Computed values

DFT-r2SCAN run on Sr3SiS4 (Pmmm), (001) surface plane (remark: perhaps lowered by a distortion) finished: surface energy σ = 0.78 J/m2
DFT-r2SCAN run on ZrTaN3 (Pnma), (110) surface finished: VBM depth below vacuum = 6.00 eV
DFT-r2SCAN run on fluorite-type niobium dihydride, (111) surface plane finished: work function Φ = 4.18 eV
the RPA on the volume (on r2SCAN's orbitals) run on La2CoH6 (Fm-3m) finished: volume in the random-phase approximation = 10.78 A^3/atom
DFT-r2SCAN run on FeNiSb4 (P21), spin-unpolarized finished: cell volume per atom = 20.4 A^3/atom
r2SCAN+U run on Na3Mn2SbO6 (C2/m) finished: ρ_calc = 4.69 g/cc, energy above the lowest-energy combination of other phases = -32 meV atom⁻¹
r2SCAN, harmonic run on YIn(PO4)2 (I-4m2) finished: softest optical mode frequency at the Γ point (r2SCAN, negative for an unstable mode) = 108 cm⁻¹, r2SCAN maximum zone-center phonon frequency without the nonanalytic correction = 1075 cm⁻¹, r2SCAN frequency of the softest cell-doubling mode (imaginary shown as negative) = 70 cm⁻¹, r2SCAN most negative phonon frequency (0 if no imaginary modes) = 0 cm⁻¹, upper limit of the r2SCAN phonon spectrum = 1186 cm⁻¹, centre of gravity of the r²SCAN vibrational density of states = 478 cm⁻¹
DFT-HSE06 run on FeSbO4 (I41md) finished: E_f = -1.55 eV atom⁻¹
the RPA on formation and cohesion (on r2SCAN's orbitals) run on Ba(C6H4O2N)(NO3) (P-1) finished: E_coh (RPA) = 4.82 eV atom⁻¹, RPA formation energy = -0.62 eV atom⁻¹
DFT-r2SCAN run on YRuB2 (Pnma) finished: shear modulus = 115 GPa, elastic modulus = 288 GPa
r2SCAN+U run on SnV3O9 (Cc) (remark: the magnetic order is undecided) finished: net magnetic moment μ = 0.08 Bohr magnetons per atom
DFT-r2SCAN run on Ag3Au5 (Cmmm), (001) surface plane finished: surface energy σ = 1.04 J/m2